Calculated properties

Within rev-vdW-DF2, a two-dimensional crystal of PbGeO2 is found to have an ionization potential (IP) of 4.88 eV.

Within r2SCAN meta-GGA, a sheet of AsSbI6 is found to have an ionization potential (IP) of 6.30 eV.

Within revPBE, a two-dimensional crystal of BiCl3 is found to have an ionization potential (IP) of 7.74 eV.

A sheet of GaTe was studied in r²SCAN+D3(BJ), where its ionization potential (IP) equals 5.52 eV.

A sheet of Ga4Te2SeS (+1% uniaxial strain along a shortest lattice vector) was studied in GGA-PBE (remark: doubtful), where its ionization potential (IP) equals 5.58 eV.

Within RPBE, a two-dimensional crystal of Mo2SeTe3 (+0.5% uniaxial strain in its plane, at right angles to a shortest lattice vector) (remark: doubtful) is found to have an ionization potential (IP) of 4.73 eV.

Within GGA-PBEsol, a two-dimensional crystal of Sn3Se4S2 (+2% uniaxial strain in its plane, at right angles to a shortest lattice vector, other dimensions held) is found to have an ionization potential (IP) of 6.25 eV.

A sheet of Sn2SSe (+3.2% uniaxial strain in its plane, at right angles to a shortest lattice vector, other dimensions held) was studied in GGA-PBE, where its ionization potential (IP) equals 4.53 eV.